Computed values

1. 4H-carborundum, Cr_Si, 4H polytype, hexagonal (h) Si site, neutral, 2 unpaired electrons, 1e20 defects/cm³: PBEsol (partly with r2SCAN force constants) + T-matrix and Boltzmann transport (remark: the same calculation in r2SCAN missed its lab check; leaves out scattering by the defect's spin or reorientation; from a small supercell, whose images affect the defect strongly) mean inverse phonon lifetime at 2 THz from defect-induced force-constant changes alone 0.090 ns⁻¹, mean inverse phonon lifetime at 3 THz from defect-induced force-constant changes alone 0.46 ns⁻¹, mean inverse phonon lifetime at 4 THz from defect-induced force-constant changes alone 1.5 ns⁻¹, mean inverse phonon lifetime at 6 THz from defect-induced force-constant changes alone 9.3 ns⁻¹, mean inverse phonon lifetime at 8 THz from defect-induced force-constant changes alone 64 ns⁻¹, mean inverse phonon lifetime at 12 THz from defect-induced force-constant changes alone 42 ns⁻¹